Simulation summary

tetragonal Ni2PdIrSi2 [#99]
functional: DFT-r2SCAN
elastic stiffness constant C33: 398.0 GPa
elastic stiffness constant C44: 90.68 GPa
VRH Poisson's ratio: 0.349
polycrystalline longitudinal elastic wave velocity vl: 5.660 km s⁻¹
S-wave velocity of the polycrystalline material: 2.723 km s⁻¹
Debye temperature from elastic wave velocities: 394.4 K

Nb5VW4 [P4/mmm]
functional: DFT-PBEsol
elastic stiffness constant C33: 362.1 GPa
elastic stiffness constant C44: 45.59 GPa
VRH Poisson's ratio: 0.368
polycrystalline longitudinal elastic wave velocity vl: 5.041 km s⁻¹
S-wave velocity of the polycrystalline material: 2.304 km s⁻¹
Debye temperature from elastic wave velocities: 305.1 K

SrAg3Al2 [P6/mmm]
functional: DFT-PBEsol
elastic stiffness constant C33: 135.5 GPa
elastic stiffness constant C44: 40.84 GPa
VRH Poisson's ratio: 0.324

rhombohedral Y2PTe [#160]
functional: DFT-HSE06
elastic stiffness constant C33: 152.5 GPa
elastic stiffness constant C44: 58.63 GPa
VRH Poisson's ratio: 0.229

tetragonal Al2Co3Mo [#123]
functional: DFT-PBEsol
elastic stiffness constant C33: 332.1 GPa
elastic stiffness constant C44: 171.9 GPa
VRH Poisson's ratio: 0.246
polycrystalline longitudinal elastic wave velocity vl: 7.215 km s⁻¹
S-wave velocity of the polycrystalline material: 4.188 km s⁻¹
Debye temperature from elastic wave velocities: 610.6 K

LaScZnIn [P42/mmc]
functional: DFT-PBEsol
elastic stiffness constant C33: 65.84 GPa
elastic stiffness constant C44: 28.04 GPa
maximum zone-centre vibrational frequency of the computational cell: 183.1 cm^-1
VRH Poisson's ratio: 0.370
polycrystalline longitudinal elastic wave velocity vl: 3.593 km s⁻¹
S-wave velocity of the polycrystalline material: 1.633 km s⁻¹

tetragonal AgZr2Sc2 [#139]
functional: DFT-PBEsol
elastic stiffness constant C33: 110.2 GPa
elastic stiffness constant C44: 51.58 GPa
VRH Poisson's ratio: 0.325
polycrystalline longitudinal elastic wave velocity vl: 4.675 km s⁻¹
S-wave velocity of the polycrystalline material: 2.380 km s⁻¹
Debye temperature from elastic wave velocities: 286.9 K

tetragonal La8As5P [#82]
functional: DFT-HSE06
elastic stiffness constant C33: 123.5 GPa
elastic stiffness constant C44: 27.10 GPa
VRH Poisson's ratio: 0.282

RuIrCu [P4/nmm]
functional: DFT-PBEsol
elastic stiffness constant C33: 332.6 GPa
elastic stiffness constant C44: 171.5 GPa
VRH Poisson's ratio: 0.269
polycrystalline longitudinal elastic wave velocity vl: 5.561 km s⁻¹
S-wave velocity of the polycrystalline material: 3.128 km s⁻¹
Debye temperature from elastic wave velocities: 440.7 K

hexagonal Ti4C2GeSn [#187]
functional: DFT-PBEsol
elastic stiffness constant C33: 300.1 GPa
elastic stiffness constant C44: 118.2 GPa
VRH Poisson's ratio: 0.214
polycrystalline longitudinal elastic wave velocity vl: 7.082 km s⁻¹
S-wave velocity of the polycrystalline material: 4.270 km s⁻¹
Debye temperature from elastic wave velocities: 586.5 K

rhombohedral Bi2Au3K2Fr [#166]
functional: GAM
elastic stiffness constant C33: 20.31 GPa
elastic stiffness constant C44: 11.03 GPa
VRH Poisson's ratio: 0.280
polycrystalline longitudinal elastic wave velocity vl: 1.827 km s⁻¹
S-wave velocity of the polycrystalline material: 1.010 km s⁻¹
Debye temperature from elastic wave velocities: 99.92 K

tetragonal Zn4Pt2Rh [#139]
functional: DFT-PBEsol
elastic stiffness constant C33: 189.3 GPa
elastic stiffness constant C44: 92.65 GPa
VRH Poisson's ratio: 0.338

tetragonal Cu8Ni4Sr [#139]
functional: DFT-PBEsol
elastic stiffness constant C33: 258.1 GPa
elastic stiffness constant C44: 46.93 GPa
VRH Poisson's ratio: 0.318

tetragonal PdTiSi2 [#123]
functional: DFT-PBEsol
elastic stiffness constant C33: 234.3 GPa
elastic stiffness constant C44: 30.56 GPa
VRH Poisson's ratio: 0.430

CdZnSiGeAs4 [I-4]
functional: DFT-r2SCAN
elastic stiffness constant C33: 98.38 GPa
elastic stiffness constant C44: 50.75 GPa
E_mix (ref. CdZnSi2As4 and CdZnGe2As4, both I-4): 1.959 meV per atom
VRH Poisson's ratio: 0.264
polycrystalline longitudinal elastic wave velocity vl: 4.814 km s⁻¹
S-wave velocity of the polycrystalline material: 2.727 km s⁻¹

tetragonal AlCaSi [#109]
functional: DFT-r2SCAN
elastic stiffness constant C33: 165.5 GPa
elastic stiffness constant C44: 45.33 GPa
VRH Poisson's ratio: 0.207
polycrystalline longitudinal elastic wave velocity vl: 7.294 km s⁻¹
S-wave velocity of the polycrystalline material: 4.433 km s⁻¹
Debye temperature from elastic wave velocities: 520.4 K